When a single Al atom adsorbed on TiN(111) with a complete F overlayer at the bulk-continuation N sites (no chemical reaction with the support) is calculated with RPBE (remark: the same calculation in r2SCAN+rVV10 missed its lab check; the intact adatom is only metastable; an idealized termination), the binding energy against the free atom (positive if bound) is 1.00 eV.

When interstitial Au (Au<sub>i</sub>) in AlN (defect charge of +1) is calculated with HSE06 hybrid DFT (remark: rough, as an atom is too loosely held to be harmonic), the on-site force constant of Au (softest direction) is 1.9 eV/Å², the on-site force constant of Au (intermediate direction) is 16.2 eV/Å² and the on-site force constant of Au (stiffest direction) is 48.5 eV/Å².

We ran r²SCAN+rVV10 on the ligand transfer F* + SiFCl3 → Cl* + SiF2Cl2, which hands Cl to a top Al atom (originally bonded to 3 O and 3 F) on fluorinated α-phase Al<sub>2</sub>O<sub>3</sub>(0001) with 15.3 F per square nanometre (surface unit cell of 1.37 nm²) (remark: not checked against measurements; a surface atom is also pulled from its site; the product has a lower form) and found that its reaction energy (from the separated reactants to the separated products) is 2.74 eV and its desorption energy of the gaseous product is 0.90 eV.

When a Ga atom (bonded to 3 N at 1.96 to 2.00 Å; 0.0 Å from the defect's centre; 0.7 Å into the GaN from the interface at the Ga face (0001) of GaN) at a Ga dangling bond (backed by three N) (charge 0; spin moment 1 μB; 0.7 Å into the GaN from the interface at the Ga face (0001) of GaN) in a stack of SiO2 on the polar faces of GaN is calculated with HSE06 ΔSCF (remark: atoms' shifts narrowly missed their lab check; one small model of the interface; the mean of any spin-split line), the core-level Ga 2p binding-energy shift (relative to the same atom without the defect) is 0.13 eV.

When anatase TiO2 (I41/amd) with Si on 6.25% of the Ti sites (1.8×10²¹ cm⁻³) (periodic array of neutral dopants, at the undoped r2SCAN lattice, no spin-orbit coupling) is calculated with HSE06 on r²SCAN geometries (remark: this method missed its lab check; other states lie between the host-like edges), the calculated change in the band gap on doping (between the host-like band edges) is 0.017 eV.

We ran r²SCAN+rVV10 on the reaction Si-O + HF → Si-F + H-O of one molecule with one Si-O bond in Y<sub>2</sub>Si<sub>2</sub>O<sub>7</sub> with an amorphous structure (transition state for attack on a representative 1.67 Å Si–O bond, attacked Si coordinated by 4 O, leaving O by 2 Si at 123° to that bond) (remark: a learned potential made the glass; other bonds change too; the highest of 2 saddles; the H passes by way of another atom; a higher saddle may lie on the way) and found that its Bader charge of the attacked Si is 3.21 e, its Bader charge of the leaving O is -1.44 e, its Bader charge of the molecule's F is -0.88 e and its Bader charge of the transferred H is 0.63 e.

When one impact of a neutral 25 eV Ne atom on Br-terminated Si(100)-(2×1) (one Br per dimer atom) (normal incidence, impact parameter 0.93 Å to Br (2.1 Å above the top) and 0.70 Å to Si (at the top), slab at 0 K, depths below the host's highest atom, negative above it) is calculated with r²SCAN molecular dynamics (remark: one trajectory, not a mean), the gain in potential energy (at 25.3 fs) is 2.07 eV, the gain in potential energy (at 30.5 fs) is 1.00 eV, the gain in potential energy (at 68.4 fs) is 6.12 eV, the gain in potential energy (at 113.5 fs) is 9.92 eV, the gain in potential energy (at 165.4 fs) is 12.19 eV and the gain in potential energy (at 208.8 fs) is 11.23 eV.

We ran r²SCAN+rVV10 on the reaction CBr4(g) → CBr3* + Br* (dissociative adsorption; CBr3 goes to the P atom and Br to the In atom) at two top atoms that face each other across a trough (bare In and bare P) on clean InP(110) surface (surface cell area 1.47 nm²) (remark: this method missed its lab check on barriers; other bonds change too) and found that its reverse barrier is 1.89 eV.

When a bilayer of GaSe-type GaInTe2 (Te-Ga-In-Te from the bottom) on GaSe-type GaInTe2 (Te-In-Ga-Te from the bottom) in AbbA AccA stacking (registry given bottom first, anions in caps) is calculated with rev-vdW-DF2 (remark: not checked against measurements; sensitive to the choice of valence shells), the energy relative to AbbA BaaB stacking is 94.21 meV per unit cell and the interlayer spacing between the facing atomic planes is 4.217 Å.

We ran r²SCAN+rVV10 on iPrOH adsorbed on fluorinated monoclinic ZrO2(-111), with 18.0 F per nm² (molecularly adsorbed at 0.75 per nm²) (remark: the surface is metastable, as it has a lower form; a bond of the surface opens) and found that its shortest bond from adsorbate O to surface Zr is 2.24 Å, its shortest hydrogen bond (O-H···F, from the adsorbate's H to the acceptor) is 1.64 Å, its largest change in C-O bond length on adsorption is 0.050 Å, its largest change in O-H bond length on adsorption is 0.019 Å and its largest change in C-H bond length on adsorption is -0.013 Å.

When the band of the C-C stretch of CH bonded to two C and Hf (the lower in wavenumber of 2 such; 2 modes per cell) at the reacting site before the step O-Hf(C5H5)2Cl* + H2O → O-Hf(C5H5)2(OH)* + HCl (earlier: HfCp2Cl2 binds at O-H and loses Cl as HCl) on α-cristobalite SiO<sub>2</sub>(101) slab bearing 4.9 single silanols (≡Si-OH) per square nanometer of surface (1.6 nm² supercell) is calculated with r²SCAN+rVV10, the mean length of the stretching bonds is 1.415 Å and the Cartesian force constant between the bond's two atoms (along the bond) is 29.3 eV/Å².

We ran ωB97M-V/SMD//B3LYP-D4 on the first transition state in the aqueous cleavage of the Ge-Ge bond of Ge(GeH3)3-GeH3 (a cluster model of germanium) by water (helped by NH3) (3 further explicit waters, etchant at 1 mol/L, direct path with no adduct; at this point: Ge-O forms, Ge-Ge breaks and 2 H transfers) and found that its Ge-Ge Wiberg bond order (bond to the leaving group) is 0.60, its intrinsic atomic orbital charge on the central Ge is 0.22 e, its intrinsic atomic orbital charge on the leaving Ge is -0.10 e and its Ge-O Wiberg bond order (forming bond) is 0.35.

We ran r²SCAN with semicore states on an O atom (bonded to 1 In, 2 Ga and 1 Zn at 1.93 to 2.27 Å) in amorphous multicomponent oxide with In, Ga and Zn cations in a mole ratio of 1:4:1 (quenched, defect-free, sample ID 4) (remark: such values missed their lab check; a learned potential made the glass) and found that its quadrupole coupling C_Q of ¹⁷O is 2.38 MHz.

We ran transition-state theory on HSE06-D3(BJ)//r²SCAN+rVV10 with a CCSD(T) cluster correction on the etch step (*N)2(*NH)SiF + HF(g) → (*N)2SiF2···*NH2 (HF adding across the Si-N back bond (to *NH), with a neighbouring group of the surface as the proton's relay) on β-Si<sub>3</sub>N<sub>4</sub>(0001) slab capped with 6.0 OH/nm² and 6.0 NH/nm² (1.50 nm² supercell) (remark: r2SCAN+rVV10 missed its lab check on barriers; the surface is metastable, as it has a lower form) and found that its log10 of the rate constant of crossing the barrier in s⁻¹ (from the adsorbed state, 25 °C) is -12.8, its log10 of the rate constant of crossing the barrier in s⁻¹ (from the adsorbed state, 250 °C) is -2.2 and its log10 of the rate constant of crossing the barrier in s⁻¹ (from the adsorbed state, 600 °C) is 3.4.

When gaseous SbCl2(NEt2) (name: dichloro(diethylamido)antimony) is calculated with binary-encounter-Bethe (BEB) theory on Hartree-Fock orbitals with an ωB97M-V threshold (remark: not checked against measurements), the total electron-impact ionization cross section at 70 eV is 22.7 Å², the total electron-impact ionization cross section at 100 eV is 22.0 Å², the total electron-impact ionization cross section at 200 eV is 17.1 Å², the total electron-impact ionization cross section at 500 eV is 9.90 Å² and the total electron-impact ionization cross section at 1000 eV is 5.96 Å².

When cyclo[CH2CH2CH2CH2CH2CH2] adsorbed on Si-terminated C49-TiSi2(021) (axes a < c < b) is calculated with detailed balance with unit sticking on optB88-vdW//rev-vdW-DF2 (remark: the same calculation in rev-vdW-DF2 missed its lab check on binding energies), the log10 of the desorption rate constant in s⁻¹ (200 °C) is 10.2, the log10 of the desorption rate constant in s⁻¹ (300 °C) is 11.0 and the log10 of the desorption rate constant in s⁻¹ (400 °C) is 11.5.

We ran r2SCAN meta-GGA on an O atom (bonded to 3 Zn; 3.44 Å from the defect) at interstitial H (charge -1; as a hydroxyl; nearest metals Zn at 2.4 Å, Ga at 2.6 Å, Zn at 2.6 Å, Ga at 2.6 Å and Zn at 3.0 Å) in amorphous Ga-Zn oxide (Ga:Zn = 1:2) (remark: such values missed their lab check; a learned potential made the glass; metals trap two of the electrons, and in HSE06 such forms are almost never as stable as charge +1) and found that its quadrupole coupling C_Q of ¹⁷O is 4.82 MHz and its field-gradient asymmetry η is 0.45.

When InSb:Sn (F-43m, N_Sn = 2.3×10²⁰ cm⁻³, 1.56% of In sites) (ordered neutral dopants, r2SCAN+rVV10 lattice parameters of the pristine host, spin-orbit coupling neglected) is calculated with TASK on r²SCAN geometries (remark: not checked against measurements), the Fermi level above the conduction band edge (undoped host with as many electrons in rigid bands) is 0.899 eV and the density of states at the Fermi level (undoped host with as many electrons in rigid bands) is 1.9e+21 per eV per cm³.

When one impact of a neutral 15 eV Ar atom on bare MgO(100) (incident along the normal, on a line that passes 1.09 Å from O at the top and 1.11 Å from Mg at the top, slab at 0 K) is calculated with r²SCAN molecular dynamics (remark: the total energy wasn't well conserved; one trajectory, not a mean), the greatest recoil energy of any of the slab's Mg atoms is 3.32 eV and the greatest recoil energy of any of the slab's O atoms is 2.19 eV.

We ran LAK + Landauer transport on Ni segregated to the Σ11 (332)[1-10] symmetric tilt GB in face-centred cubic Cu (sitting substitutionally on Cu positions, solute excess counted as 0.83 solute atoms per nm²) (remark: the same calculation in r2SCAN missed its lab check on pure metals' clean boundaries; the solute hardly binds there; the solute's site lies off the boundary plane; may not be converged) and found that its specific resistance added to the clean boundary's is 0.013 fΩ m², its specific resistance is 0.200 fΩ m², its mean electron reflection probability is 18.3 % and its Landauer conductance per area is 0.9160 ×10¹⁵ S/m².

We ran PBEsol on r²SCAN geometries on substitutional Sc on the Si site (ScSi) in MoSi<sub>2</sub> (I4/mmm, tetragonal) (remark: not checked against measurements; may not be converged with the cell's size) and found that its solution energy (against bulk Sc and bulk Si) is 1.32 eV.

When the breaking of the Si-O bond of Si(OH)<sub>3</sub>-OH by acid hydrolysis with H<sub>3</sub>O⁺ as the aqueous etchant (1 further explicit water, etchant at 1 mol/L, associative path) is calculated with r²SCAN-D4/SMD//B3LYP-D4 (remark: this method missed its lab check; in ωB97M-V/SMD it lies below a neighboring minimum, so is no barrier from that side; with so few waters the separated reactants lie too high, so the etchant seems too reactive), the Gibbs energy of the first transition state relative to the separated reactants (Si-O forms and H transfer, 25 °C) is 58.7 kJ/mol and the Gibbs energy of the second transition state relative to the separated reactants (Si-O breaks and H transfer, 25 °C) is 58.2 kJ/mol.

We ran RPBE on r²SCAN+rVV10 geometries on a shorted capacitor of polar (Pca21) Hf0.5Zr0.5O2 (111) between Pt(111) electrodes (6 cation planes thick, ordered alloy, fcc Pt strained to fit the film, abrupt single-domain model, polarization counted from cubic fluorite, with Al in place of all the outermost cations and 1/2 O removed for each outermost cation at its top interface) (remark: not checked against measurements; an electrode reconstructed; an energy is sensitive to the k-mesh) and found that its energy difference between the polarities (polarized up minus down) is 0.07 J/m².

When gaseous RuFCl2 (name: dichlorofluororuthenium) is calculated with G0W0@ωB97X-D3(BJ)//ωB97X-D3(BJ) (remark: not checked against measurements), the binding energy of occupied level 19 (counted from the highest, with levels of like energy grouped) is 16.0 eV, the binding energy of occupied level 20 (counted from the highest, with levels of like energy grouped) is 16.0 eV, the binding energy of occupied level 21 (counted from the highest, with levels of like energy grouped) is 16.8 eV, the binding energy of occupied level 22 (counted from the highest, with levels of like energy grouped) is 25.1 eV, the binding energy of occupied level 23 (counted from the highest, with levels of like energy grouped) is 25.5 eV and the binding energy of occupied level 24 (counted from the highest, with levels of like energy grouped) is 35.7 eV.

When gaseous RhCp(CNMe) (name: (cyclopentadienyl)(methyl isocyanide)rhodium) is calculated with binary-encounter-Bethe (BEB) theory on G0W0 levels//ωB97X-D3(BJ) (remark: not checked against measurements; a ground state's spin is unsure), the electron-impact ionization rate coefficient (Maxwellian electrons, kT = 2 eV) is 2.6e-15 m³/s, the electron-impact ionization rate coefficient (Maxwellian electrons, kT = 3 eV) is 1.3e-14 m³/s, the electron-impact ionization rate coefficient (Maxwellian electrons, kT = 5 eV) is 5.7e-14 m³/s and the electron-impact ionization rate coefficient (Maxwellian electrons, kT = 10 eV) is 2.3e-13 m³/s.

We ran r2SCAN meta-GGA on an O atom (bonded to 1 Ga and 2 Zn; 3.11 Å from the defect) at an O vacancy (charge 0; the missing O was bonded to 3 Ga; nearest metals Ga at 1.5 Å, Ga at 1.7 Å, Ga at 2.9 Å, Ga at 3.0 Å and Zn at 3.5 Å) in amorphous Ga-Zn oxide (Ga:Zn = 5:1) (remark: not checked against measurements; a learned potential made the glass; with the core hole its sign may differ) and found that its initial-state O 1s binding-energy shift (relative to its element's mean in the defect-free film) is -0.51 eV and its initial-state O 1s binding-energy shift (relative to the same atom without the defect) is 0.03 eV.

When the gas-phase dissociative ionization e⁻ + HfCl2(NEtMe) → HfCl(NEtMe) + Cl⁺ + 2 e⁻ is calculated with CCSD(T)//ωB97X-D3(BJ) (remark: not checked against measurements; the spin-orbit correction may lower a closed shell slightly too much), the thermochemical threshold energy at 0 K is 17.95 eV.

We ran harmonic transition-state theory on optB88-vdW//rev-vdW-DF2 on the reaction TiCp2* → Ti(cyclo[CCHCHCHCH])(Cp)* + H* on Si/Ti-terminated Ti5Si3(0001) (remark: the same calculation in rev-vdW-DF2 missed its lab check on barriers; the program warned about an electronic state) and found that its log10 of the forward rate constant in s⁻¹ (200 °C) is 4.6, its log10 of the forward rate constant in s⁻¹ (300 °C) is 6.0 and its log10 of the forward rate constant in s⁻¹ (400 °C) is 7.0.

We ran DFT-LDA on ZrO<sub>2</sub>, tetragonal, S.G. P42/nmc, cation sites 3.12% Si and 3.12% Ti (σ = 0, single SQS configuration, Zr<sub>30</sub>SiTiO<sub>64</sub>) (remark: not checked against measurements) and found that its mean optical permittivity is 5.58.

When the aqueous [Zr(C<sub>5</sub>H<sub>8</sub>NO<sub>4</sub>)(OH)<sub>3</sub>(H<sub>2</sub>O)] complex (distorted octahedral, singlet, ligand bound by 2 carboxyl O, protonated at amine N; ligand, in any protonation state: L-glutamate) is calculated with ωB97M-V/SMD//B3LYP-D4 with no outer waters, the intrinsic atomic orbital charge on Zr is 1.70 e, the intrinsic atomic orbital charge on the L-glutamate ligand is -0.43 e, the mean intrinsic atomic orbital charge per hydroxide ligand is -0.46 e, the intrinsic atomic orbital charge on the water ligand is 0.11 e and the intrinsic atomic orbital charge on the most positive H is 0.430 e.

When Cl loss from adsorbed NiCl<sub>2</sub> to give NiCl* and Cl* on the Ni/Si termination of NiSi(111) after preadsorption of 2.6 H atoms nm⁻² (1.16 nm² surface supercell) is calculated with r²SCAN+rVV10//rev-vdW-DF2 (remark: the same calculation in rev-vdW-DF2 missed its lab check on clean surfaces' barriers; the layer rearranges into a higher form than its reference, and a lower one may exist), the reverse activation barrier from the separately adsorbed products is 0.83 eV, the energy of the transition state relative to the gas-phase reactant is -3.27 eV and the energy of the transition state less that on the clean surface, both relative to the gas is 0.53 eV.

When substitutional B on the Nb site (BNb) in ζ-Nb<sub>2</sub>O<sub>5</sub> is calculated with HSE06 hybrid DFT, the distance from the B atom to its nearest neighbour, O (charge +3) is 1.36 Å, the displacement of the B atom from the lattice site (charge +3) is 1.54 Å, the distance from the B atom to its nearest neighbour, O (charge +2) is 1.36 Å, the displacement of the B atom from the lattice site (charge +2) is 1.57 Å, the distance from the B atom to its nearest neighbour, O (charge -2) is 1.34 Å and the displacement of the B atom from the lattice site (charge -2) is 1.16 Å.